Calculated properties

At the LDA level, C15 ZrCo2 (Fd-3m) (remark: without LO-TO splitting) shows a top optical phonon of 326 cm-1.
According to HSE06, MgHfPtZn (P42/mmc) (remark: without LO-TO splitting) has a top optical phonon of 279 cm-1.
According to SevenNet-0 (machine-learned potential), Zr5Ni2Au (P-4m2) (remark: without LO-TO splitting) has a top optical phonon of 233 cm-1.
At the MACE-MPA-0 (machine-learned potential) level, ZrMo2CrN4 (P3m1) (remark: without LO-TO splitting) shows a top optical phonon of 564 cm-1.